Computed values

CoNiCu(110) surface in No. 107, 7.1 Å thick film by r2SCAN (remark: doubtful: it includes the strain energy of another functional's geometry) => surface energy 2.20 J/m2
MoRu in No. 187 by PBEsol => density of states within about 0.2 eV of the Fermi level 0.890 states/eV per atom, mean Fermi velocity 5.108 10⁵ m/s
CuGaAl, (110) film, about 8 Å thick, with Zn for the outermost Al by PBE => density of states within about 0.2 eV of the Fermi level 0.316 states/eV per atom
TaNbN2 in P-6m2, (11-20) surface, 7.4 Å film by PBEsol => mean distance to the nearest neighbour 2.092 Å, distance between the film's outermost nuclei 5.865 Å, shortest distance between two atoms 2.002 Å
ReMo₃S₃Se₂Te₃ in No. 8 by PBE => theoretical band gap 0.00 eV
Y₂ScAlN₄ in No. 8 by PBE => lattice constant a 10.81 Å, lattice constant b 3.240 Å, lattice constant c 5.843 Å, density 5.000 g/cm³, mean distance to the nearest neighbour 2.155 Å, mean distance from Al to its 6 nearest neighbours 2.289 Å
cubic aluminum nitride(110) surface in No. 216, 4.6 Å thick film by r2SCAN => surface energy 2.61 J/m2
Co₃NiSi₈ in No. 47, point defect Ga(Si) (next to 4 Co), site fraction 1/16 by LDA => density of states within about 0.4 eV of the Fermi level 0.312 states/eV per atom
TaNbP₂ in No. 25 by PBEsol => lattice constant a 3.316 Å, lattice constant b 3.316 Å, lattice constant c 11.29 Å, density 8.982 g/cm³, mean distance to the nearest neighbour 2.515 Å, shortest distance between two atoms 2.513 Å
RbCa₂AsSe in No. 119, point defect Br(Se), site fraction 1/5 by r2SCAN => theoretical widest gap near the Fermi level 0.556 eV, theoretical gap between filled and empty levels 0.000 eV
WMoSi4 in Cmmm, (010) surface, 11.7 Å film by SevenNet-l3i5 (machine-learned potential) => surface energy 1.74 J/m2
germanium nitride in No. 159 by PBE => theoretical widest gap near the Fermi level 1.938 eV, theoretical gap between filled and empty levels 1.938 eV
TiFeI₆ in No. 146, 2D form, 1-layer by LDA => net moment 0.50 μB/atom
Hf₆CN₅ in No. 12 by PET-MAD-S 1.6 (machine-learned potential) => energy of formation -1.81 eV/atom
Mg3P2 in P-3m1, (11-20) surface, 10.3 Å film by HSE06@PBE => theoretical smallest direct gap 1.510 eV; vs measured: bulk Mg3P2 (Ia-3): band gap 1.6 eV (approximate value)
TiNbSi₄ in No. 22, point defect W(Nb), site fraction 1/6 by LDA (remark: doubtful: it includes the strain energy of another functional's geometry) => substitution energy 0.76 eV